Computed values

| Formula | Symmetry | Theory | Result |
|---|---|---|---|
| InPdRu₂Sc₄ | No. 166 | r²SCAN | average Bader volume per Sc atom 10.8 Å^3; average Bader volume per Ru atom 26.4 Å^3; average Bader volume per Pd atom 23.7 Å^3; average Bader volume per In atom 24.2 Å^3 |
| C₈H₆O₆Pb | No. 2 | r2SCAN+rVV10 | avg. Bader charge (Pb) 1.51 e; avg. Bader charge (H) 0.37 e; avg. Bader charge (C) 0.48 e; avg. Bader charge (O) -1.26 e |